{"formula": "aluminium nitride (AlN)", "case": "Ge_Al-Ti_Al, charge +1, spin 1/2, about Cs symmetry, nucleus: N with 3 Al at 1.85 to 1.89 Å and 1 Ti at 2.03 Å, 2.03 Å from the atom with the most spin", "xc": "r2SCAN on HSE06 geometries", "¹⁴N quadrupole coupling constant e²qQ/h [MHz]": 0.43, "N↑ − N↓ in the atom's Voronoi cell [electrons]": 0.034}
{"formula": "gallium mononitride (GaN)", "case": "Cd_Ga-Sn_Ga, charge +1, spin 1/2, about Cs symmetry, nucleus: N with 3 Ga at 1.90 to 1.92 Å and 1 Cd at 2.13 Å, 3.57 Å from the atom with the most spin, mean of 2 alike", "xc": "r2SCAN on HSE06 geometries", "¹⁴N quadrupole coupling constant e²qQ/h [MHz]": 0.73, "N↑ − N↓ in the atom's Voronoi cell [electrons]": 0.059}
{"formula": "rutile SnO2", "sg": "P42/mnm", "case": "N on O's site next to N on O's site, charge +1, spin 1/2, about C1 symmetry, nucleus: N with 1 N at 1.42 Å and 3 Sn at 2.14 to 2.23 Å, part of the defect, 1.42 Å from the atom with the most spin", "xc": "HSE06", "remark": "this charge is never the stable one; the sign means little, as η is near 1", "¹⁴N quadrupole coupling constant e²qQ/h [MHz]": 4.02, "asymmetry of the EFG tensor": 0.97}
{"formula": "hexagonal boron nitride", "case": "C_B-V_N, at the measured lattice, charge +1, spin 1/2, about C2v symmetry, nucleus: N with 3 B at 1.42 to 1.45 Å, 4.03 Å from the atom with the most spin, mean of 2 alike", "xc": "r2SCAN on HSE06 geometries", "¹⁴N quadrupole coupling constant e²qQ/h [MHz]": -0.42, "N↑ − N↓ in the atom's Voronoi cell [electrons]": 0.021}
{"formula": "Si2N2O", "sg": "Cmc21", "case": "Co on Si's site, charge +1, spin 3, about C1 symmetry, nucleus: N with 2 Si at 1.75 to 1.76 Å and 1 Co at 1.91 Å, 1.91 Å from the atom with the most spin", "xc": "r2SCAN on HSE06 geometries", "¹⁴N quadrupole coupling constant e²qQ/h [MHz]": 1.90, "N↑ − N↓ in the atom's Voronoi cell [electrons]": 0.691}
{"formula": "β-trisilicon tetranitride", "case": "Irᵢ center, charge -2, spin 1/2, about C3h symmetry, nucleus: N with 3 Si at 1.73 to 1.75 Å, 5.42 Å from the atom with the most spin, mean of 6 alike", "xc": "r2SCAN on HSE06 geometries", "remark": "this charge is never the stable one", "¹⁴N quadrupole coupling constant e²qQ/h [MHz]": -2.38, "N↑ − N↓ in the atom's Voronoi cell [electrons]": 0.002}
{"formula": "4H-carborundum", "case": "S_C-Nᵢ, 4H polytype, charge 0, spin 1/2, on the hexagonal site of C, about C1 symmetry, nucleus: N with 1 S at 1.59 Å and 2 Si at 1.71 to 1.73 Å, part of the defect, 3.07 Å from the atom with the most spin", "xc": "PBEsol on HSE06 geometries", "remark": "this charge is never the stable one; the sign means little, as η is near 1", "¹⁴N quadrupole coupling constant e²qQ/h [MHz]": 3.13}
{"formula": "quartz (silicon(IV) oxide)", "sg": "P3₂21", "case": "N_O-Liᵢ, charge -1, spin 1/2, about C1 symmetry, nucleus: N with 2 Si at 1.62 to 1.63 Å and 1 Li at 1.89 Å, part of the defect, 4.43 Å from the atom with the most spin", "xc": "r2SCAN on HSE06 geometries", "remark": "this charge is never the stable one", "¹⁴N quadrupole coupling constant e²qQ/h [MHz]": 1.18, "N↑ − N↓ in the atom's Voronoi cell [electrons]": 0.002}